Calculated properties

## initially bare GaAs(110), after adsorbing 17.7 Cl per nm², 1.35 nm² cell
r2SCAN+rVV10 results
remark: a rebuilt layer, which a real surface needn't reach
q_As from Bader analysis, averaged over surface As with 1 bonded added Cl, after modification: 0.50 e

## initially bare NiAl(110), after adsorbing 4.3 N per nm², 0.92 nm² cell
r2SCAN+rVV10 results
remark: a rebuilt layer, which a real surface needn't reach
q_Ni from Bader analysis, averaged over surface Ni with 1 bonded added N, after modification: -1.00 e